Relaxed structures from a DFT study of N on O's site next to a vacancy of O in Cu2O (Pn-3m)

They can include metastable forms, forms that only their symmetry keeps from distorting, and reference structures, such as a clean host or a free molecule. Many lattices were held, and may come from another functional. Learned potentials proposed many of the starting structures, and made any amorphous part.

A supercell with the defect (48 Cu, 1 N and 22 O atoms, charge -1), relaxed in r2SCAN:
71
Lattice="8.494 -4.247 -4.247 -8.494 -4.247 -4.247 4.247 4.247 -8.494" pbc="T T T"
Cu 4.412 -4.074 -16.774
Cu 4.395 -2.366 -15.041
Cu 2.206 -4.258 -14.858
N 3.192 -5.332 -13.793
O 7.451 -1.046 -13.781
Cu 4.246 -4.254 -12.8
Cu -2.123 -2.081 -12.752
Cu 2.194 -2.15 -12.768
Cu 6.354 -2.131 -12.776
Cu 2.16 -6.346 -12.711
Cu 0.036 -4.211 -12.705
Cu 8.535 0.004 -12.729
O 5.3 -3.181 -11.698
O 1.1 -3.137 -11.613
Cu -2.375 0.18 -10.787
Cu 0.006 -6.38 -10.593
Cu -2.134 -4.185 -10.646
Cu 6.376 -4.233 -10.64
Cu -4.259 -2.073 -10.638
Cu 4.227 -2.139 -10.632
Cu 8.51 -2.119 -10.638
Cu -0.047 -2.042 -10.645
Cu 2.108 -0.008 -10.613
Cu 6.354 0.014 -10.62
Cu 2.084 -4.303 -10.524
O -1.191 -0.938 -9.692
O -1.089 -5.282 -9.602
O 3.163 -1.089 -9.558
O 7.452 -1.034 -9.548
O 3.038 -5.461 -9.411
Cu -0.06 0.029 -8.584
Cu -2.068 -6.377 -8.496
Cu -0.008 -4.284 -8.498
Cu 4.172 -4.341 -8.457
Cu -4.206 -4.215 -8.456
Cu 2.105 -2.158 -8.493
Cu 6.365 -2.13 -8.513
Cu -2.158 -2.045 -8.537
Cu 4.224 0.005 -8.52
Cu 2.18 2.173 -8.489
Cu 1.901 -6.581 -8.27
O 5.3 -3.236 -7.459
O 1.056 1.047 -7.499
O 5.288 1.092 -7.483
O 1.041 -3.218 -7.425
O -3.137 -3.137 -7.373
Cu -4.198 -6.376 -6.377
Cu 4.237 -6.366 -6.366
Cu -2.045 -4.273 -6.386
Cu 2.103 -4.291 -6.372
Cu -0.007 -2.122 -6.379
Cu 4.258 -2.14 -6.378
Cu 2.128 0 -6.389
Cu -6.358 -4.244 -6.328
Cu 6.428 -4.226 -6.345
Cu -4.299 -2.161 -6.279
O -0.952 -5.429 -5.432
O -5.255 -5.313 -5.313
O 3.217 -1.051 -5.293
O -1.049 -1.034 -5.318
Cu 0.015 -4.304 -4.319
Cu -2.118 -2.092 -4.253
Cu -4.233 -4.226 -4.236
Cu 2.115 -2.121 -4.247
Cu 0.019 0.017 -4.24
O -3.171 -3.158 -3.18
O 1.004 -3.186 -3.2
O 5.365 -3.184 -3.185
O 1.077 1.057 -3.15
Cu 0.012 -2.064 -2.09
O -0.945 -0.939 -0.97

A supercell with the defect (48 Cu, 1 N and 22 O atoms, charge -1), relaxed in HSE06:
71
Lattice="8.494 -4.247 -4.247 -8.494 -4.247 -4.247 4.247 4.247 -8.494" pbc="T T T"
Cu 4.39 -4.1 -16.768
Cu 4.379 -2.367 -15.016
Cu 2.199 -4.24 -14.872
Cu 8.467 -2.127 -14.863
N 3.207 -5.305 -13.818
O 7.436 -1.052 -13.784
Cu 4.254 -4.245 -12.796
Cu 2.191 -2.147 -12.77
Cu 6.351 -2.138 -12.768
Cu 2.169 -6.332 -12.743
Cu 0.042 -4.222 -12.717
Cu -2.128 -2.081 -12.743
Cu 8.515 0.005 -12.731
O 5.305 -3.185 -11.682
O 1.098 -3.141 -11.625
Cu -2.373 0.148 -10.767
Cu 0.02 -6.384 -10.596
Cu -2.121 -4.212 -10.632
Cu -4.24 -2.066 -10.643
Cu -0.036 -2.057 -10.64
Cu 4.235 -2.135 -10.621
Cu 8.517 -2.117 -10.633
Cu 2.117 0.003 -10.616
Cu 6.358 0.009 -10.617
Cu 2.096 -4.3 -10.547
O -1.17 -0.96 -9.676
O -1.072 -5.302 -9.583
O 3.175 -1.07 -9.557
O 7.448 -1.044 -9.545
O 3.046 -5.45 -9.428
Cu -0.052 0.02 -8.575
Cu -2.074 -6.383 -8.487
Cu 0.004 -4.284 -8.491
Cu 4.174 -4.335 -8.468
Cu -4.216 -4.21 -8.468
Cu -2.156 -2.056 -8.532
Cu 2.11 -2.137 -8.497
Cu 6.364 -2.136 -8.506
Cu 4.239 0.007 -8.506
Cu 2.173 2.174 -8.492
Cu 1.914 -6.573 -8.279
O 5.292 -3.235 -7.458
O 1.054 1.051 -7.501
O 5.309 1.079 -7.463
O 1.05 -3.204 -7.43
O -3.141 -3.146 -7.377
Cu -4.219 -6.369 -6.375
Cu -2.054 -4.27 -6.38
Cu 2.099 -4.289 -6.377
Cu 6.413 -4.231 -6.351
Cu -0.001 -2.118 -6.378
Cu 4.253 -2.138 -6.379
Cu -2.12 0.004 -6.377
Cu 2.132 0.014 -6.388
Cu -6.365 -4.23 -6.341
Cu -4.298 -2.152 -6.298
O -0.957 -5.407 -5.417
O -5.28 -5.306 -5.314
O 3.211 -1.051 -5.299
O -1.047 -1.044 -5.307
Cu 0.014 -4.292 -4.304
Cu -4.256 -4.225 -4.234
Cu -2.119 -2.105 -4.248
Cu 2.118 -2.119 -4.247
Cu 0.024 0.02 -4.247
O -3.185 -3.164 -3.181
O 1.016 -3.184 -3.194
O 5.34 -3.178 -3.188
O 1.087 1.073 -3.176
Cu 0.011 -2.069 -2.095
O -0.96 -0.95 -0.988

A supercell with the defect (48 Cu, 1 N and 22 O atoms, charge -1), relaxed in PBEsol:
71
Lattice="8.494 -4.247 -4.247 -8.494 -4.247 -4.247 4.247 4.247 -8.494" pbc="T T T"
Cu 4.409 -4.066 -16.772
Cu 4.396 -2.351 -15.032
Cu 2.218 -4.247 -14.861
Cu 8.463 -2.129 -14.866
N 3.204 -5.32 -13.799
O 7.451 -1.045 -13.778
Cu 4.254 -4.244 -12.807
Cu -2.129 -2.078 -12.752
Cu 2.191 -2.146 -12.766
Cu 6.354 -2.133 -12.777
Cu 2.166 -6.331 -12.72
Cu 0.029 -4.22 -12.71
Cu 8.536 0.006 -12.729
O 5.303 -3.179 -11.692
O 1.095 -3.143 -11.625
Cu -2.361 0.183 -10.78
Cu 0.014 -6.385 -10.592
Cu -2.116 -4.188 -10.63
Cu 6.375 -4.238 -10.637
Cu -4.248 -2.065 -10.637
Cu -0.046 -2.05 -10.647
Cu 4.233 -2.127 -10.63
Cu 8.503 -2.128 -10.639
Cu 2.099 -0.006 -10.612
Cu 6.35 0.01 -10.615
Cu 2.086 -4.299 -10.535
O -1.185 -0.951 -9.687
O -1.07 -5.287 -9.588
O 3.172 -1.071 -9.557
O 7.448 -1.044 -9.549
O 3.046 -5.453 -9.426
Cu -0.057 0.02 -8.582
Cu -2.051 -6.383 -8.484
Cu 0.016 -4.293 -8.485
Cu 4.177 -4.341 -8.463
Cu -4.212 -4.224 -8.463
Cu -2.155 -2.055 -8.537
Cu 2.116 -2.145 -8.494
Cu 6.362 -2.137 -8.509
Cu 4.236 0.013 -8.51
Cu 2.177 2.173 -8.488
Cu 1.911 -6.56 -8.267
O 5.298 -3.239 -7.454
O 1.053 1.046 -7.499
O 5.304 1.089 -7.466
O 1.055 -3.207 -7.424
O -3.142 -3.148 -7.382
Cu -4.213 -6.374 -6.387
Cu -2.046 -4.268 -6.382
Cu 2.106 -4.294 -6.374
Cu -0.006 -2.126 -6.375
Cu 4.255 -2.142 -6.379
Cu 2.123 -0.004 -6.393
Cu -6.369 -4.237 -6.346
Cu 6.426 -4.229 -6.342
Cu -4.298 -2.166 -6.288
O -0.955 -5.417 -5.421
O -5.275 -5.312 -5.328
O -1.061 -1.05 -5.313
O 3.21 -1.056 -5.298
Cu 0.015 -4.297 -4.307
Cu -2.139 -2.106 -4.255
Cu -4.263 -4.229 -4.24
Cu 2.112 -2.123 -4.245
Cu 0.009 0.009 -4.246
O -3.193 -3.172 -3.183
O 1.005 -3.182 -3.19
O 5.363 -3.181 -3.184
O 1.072 1.065 -3.174
Cu 0.012 -2.062 -2.083
O -0.949 -0.94 -0.965

A supercell with the defect (48 Cu, 1 N and 22 O atoms, charge -1), relaxed in RPBE:
71
Lattice="8.494 -4.247 -4.247 -8.494 -4.247 -4.247 4.247 4.247 -8.494" pbc="T T T"
Cu 4.422 -4.065 -16.793
Cu 4.399 -2.358 -15.048
Cu 2.212 -4.285 -14.83
Cu 8.487 -2.11 -14.845
N 3.164 -5.377 -13.752
O 7.465 -1.032 -13.757
Cu 4.217 -4.279 -12.782
Cu 2.197 -2.141 -12.767
Cu 6.351 -2.128 -12.782
Cu -2.115 -2.044 -12.774
Cu 0.049 -4.203 -12.712
Cu 8.56 0.015 -12.716
O 5.283 -3.179 -11.719
O 9.666 1.057 -11.68
O 1.11 -3.131 -11.607
Cu -2.368 0.189 -10.799
Cu 6.359 -4.229 -10.657
Cu -2.15 -4.137 -10.674
Cu -0.021 -6.378 -10.587
Cu -4.282 -2.078 -10.623
Cu 4.225 -2.144 -10.628
Cu 8.523 -2.137 -10.635
Cu -0.046 -2.042 -10.642
Cu 2.121 -0.001 -10.601
Cu 6.352 0.024 -10.627
Cu 2.098 -4.309 -10.536
O -1.203 -0.928 -9.714
O -1.11 -5.239 -9.633
O 7.469 -1.021 -9.566
O 3.165 -1.096 -9.544
O 3.029 -5.479 -9.414
Cu -2.147 -2.047 -8.551
Cu -0.061 -0.001 -8.578
Cu -2.05 -6.359 -8.511
Cu -0.018 -4.272 -8.509
Cu 4.171 -4.337 -8.491
Cu -4.191 -4.218 -8.451
Cu 2.103 -2.164 -8.48
Cu 6.366 -2.112 -8.536
Cu 4.225 0.013 -8.52
Cu 2.166 2.162 -8.483
Cu -6.365 -2.134 -8.422
Cu 1.9 -6.568 -8.266
O 5.3 -3.23 -7.492
O 1.061 1.01 -7.491
O 5.274 1.142 -7.513
O 1.044 -3.236 -7.418
O -3.119 -3.129 -7.373
Cu -4.166 -6.387 -6.393
Cu -2.036 -4.268 -6.377
Cu 2.107 -4.307 -6.365
Cu 6.411 -4.222 -6.356
Cu -0.006 -2.122 -6.39
Cu 4.267 -2.141 -6.389
Cu 2.132 -0.028 -6.366
Cu -6.36 -4.26 -6.308
Cu -4.292 -2.151 -6.293
O -0.94 -5.439 -5.44
O -5.208 -5.311 -5.328
O 3.233 -1.074 -5.271
O -1.062 -1.034 -5.341
Cu -0.001 -4.301 -4.309
Cu -2.118 -2.091 -4.257
Cu -4.205 -4.224 -4.233
Cu 2.116 -2.136 -4.228
Cu 0 0.002 -4.244
O 0.973 -3.177 -3.184
O -3.163 -3.146 -3.164
O 1.041 1.022 -3.117
Cu -0.021 -2.052 -2.075
O -0.97 -0.918 -0.948
